crystal; system; functional; result
scandium-doped rocksalt ZnO, dopant site fraction 8.33%, compensating cation-vacancy site fraction 4.17%; zero pressure, one Zn42Sc4O48 SQS; r2SCAN+rVV10; crystal volume per cation-sublattice site 19.43 Å³
antipolar Pbca phase of Hf0.5Zr0.5O2 with Sr and Ta substituted on 3.12% and 6.25% of the cation sites, respectively; zero pressure, one Zr15Hf14Ta2SrO64 SQS; r2SCAN+rVV10; crystal volume per cation-sublattice site 33.41 Å³
titanium-doped HfO2 in the polar Pca2_1 phase, Ti on 12.5% of cation sites; uniform cation-plane-crossing switching path through Pbcm (oxygen crosses), (111) film, ε_biax = 0%, one quasirandom Hf28Ti4O64 cell; r2SCAN+rVV10; "cell volume per cation at the saddle point 32.01 Å³; calculated E_gap (at the transition state) 3.41 eV"
strontium-doped Hf0.5Zr0.5O2 in the polar Pca2_1 phase, Sr on 3.12% of cation sites with compensating V_O on 1.56% of O sites; (001)-oriented film at -1% epitaxial strain, biaxial, one Zr16Hf15SrO63 special quasirandom structure, uniform switching through the t-phase; r2SCAN+rVV10; "cell volume per cation at the saddle point 33.34 Å³; calculated E_gap (at the transition state) 4.31 eV"
gallium-doped ZrO2 in the polar Pca2_1 phase, Ga on 6.25% of cation sites with compensating V_O on 1.56% of O sites; (111) thin film, in-plane biaxial strain +1%, one Zr30Ga2O63 quasirandom supercell, homogeneous ferroelectric switching along the polar/spacer layer-exchange path; r2SCAN+rVV10; "cell volume per cation at the saddle point 34.16 Å³; calculated E_gap (at the transition state) 4.09 eV"